Computed values

crystal & case & method & remark & enthalpy relative to the separated reactants at 298 K [kJ mol⁻¹] \\
\hline
initial complex formed between Al(CH$_{3}$)$_{2}$Cl and HCOOH in the gas phase before protolytic cleavage to Al(HCOO)(CH$_{3}$)$_{2}$ and HCl & spin-zero state & PW6B95-D3(BJ)//ωB97X-D3(BJ) & not checked against measurements & -109.6 \\
the product complex of the gas-phase abstraction RuF5 + H → RuF4 + HF & quintet & r²SCAN-D4//ωB97X-D3(BJ) & not checked against measurements & -307.1 \\
the reactant complex of the gas-phase reaction HfCp2Cl2 + SiH(NH2)3 → HfHCp2Cl + SiCl(NH2)3 & singlet; second reactant: a molecular model of a hydride on nitride; surface modeled: silicon nitride & r²SCAN-D4//ωB97X-D3(BJ) & not checked against measurements & -17.2 \\
exit-channel complex of the gas-phase Zn(CH3)2 + AlCl3 → Zn(CH3)Cl + Al(CH3)Cl2 ligand exchange & S = 0 & PW6B95-D3(BJ)//ωB97X-D3(BJ) & not checked against measurements & -129.6 \\
product complex of the gas-phase silylation WH2Cp2 + SiH4 → WH2(SiH3)Cp + CpH & spin-zero state & PW6B95-D3(BJ)//ωB97X-D3(BJ) & not checked against measurements; strong spin-orbit coupling is left out & -4.9 \\
product complex of the gas-phase reaction HfCpCl3 + Si(OCH3)(OSiH3)3 → Hf(OSi(OSiH3)3)Cl3 + cyclo[CH(CH3)CHCHCHCH] & singlet; second reactant: a molecular model of a methoxy group; surface modeled: silica & ωB97M-V//ωB97X-D3(BJ) & not checked against measurements & -86.9 \\
precursor complex for gas-phase conversion of MoO$_{2}$Br$_{2}$ and Si(NH$_{2}$)$_{3}$ into MoO$_{2}$Br and SiBr(NH$_{2}$)$_{3}$ & doublet; second reactant: a molecular model of a K centre, which is a threefold Si with an unpaired electron; surface modeled: silicon nitride & PW6B95-D3(BJ)//ωB97X-D3(BJ) & not checked against measurements & -97.0 \\
intermediate in the gas-phase formation of HfHF$_{3}$ and AlH$_{2}$F from HfF$_{4}$ and AlH$_{3}$ via ligand exchange & singlet spin state, old bonds retained alongside the new & PW6B95-D3(BJ)//ωB97X-D3(BJ) & not checked against measurements & -111.7 \\
WF$_{6}$···SiCl$_{3}$ pre-reaction complex for gas-phase abstraction leading to WF$_{5}$ + SiCl$_{3}$F & spin-1/2 state & PW6B95-D3(BJ)//ωB97X-D3(BJ) & not checked against measurements; strong spin-orbit coupling is left out & -8.5 \\
the product complex of the gas-phase reaction Al(CH3CH(CH3)O)(CH3)2 + B(OH)(OSiH3)2 → Al(OB(OSiH3)2)(CH3)2 + CH3CH(CH3)OH & singlet; second reactant: a molecular model of boron's hydroxyl; surface modeled: silica & r²SCAN-D4//ωB97X-D3(BJ) & not checked against measurements & -139.5 \\
reactant complex of the gas-phase reaction Hf(CH3O)3Cp + SiH3NHSiH3 → Hf(N(SiH3)2)(CH3O)3 + CpH & singlet; second reactant: a molecular model of an imide bridge; surface modeled: silicon nitride & r²SCAN-D4//ωB97X-D3(BJ) & not checked against measurements & -25.3 \\
the reactant complex of the gas-phase abstraction Ru(CH2CHCHCH2)(PhEt) + OH → Ru(cyclo[C(CHCH3)CHCHCHCHCH])(CH2CHCHCH2) + H2O & doublet; PhEt: ethylbenzene & ωB97M-V//ωB97X-D3(BJ) (ωB97X-V for some structures) & not checked against measurements & -145.1 \\
reactant complex of the gas-phase reaction Ru(C2H5)Cp(CO) + HOSiH2OSiH2OH → RuH(OSiH2OSiH2OH)(C2H5)Cp(CO) & singlet; second reactant: a molecular model of a pair of neighbouring silanols; surface modeled: silica & r²SCAN-D4//ωB97X-D3(BJ) & not checked against measurements & -46.8 \\
reactant complex of the gas-phase ligand exchange RhCl(CO)2 + Al(N(CH3)2)3 → Rh(N(CH3)2)(CO)2 + Al(N(CH3)2)2Cl & spin-zero state & PBE0-D3(BJ)//ωB97X-D3(BJ) & not checked against measurements & -161.3 \\
the reactant complex of the gas-phase abstraction Ru(dmpd)2 + OH → Ru(CH3C(CH2)CHC(CH2)CH2)(dmpd) + H2O & doublet; dmpd: 2,4-dimethylpentadienyl & r²SCAN-D4//ωB97X-D3(BJ) & not checked against measurements & -131.4 \\
the reactant complex of the gas-phase ligand exchange GaF3 + Si2H6 → GaHF2 + SiH3SiH2F & singlet & ωB97M-V//ωB97X-D3(BJ) & not checked against measurements & -38.5 \\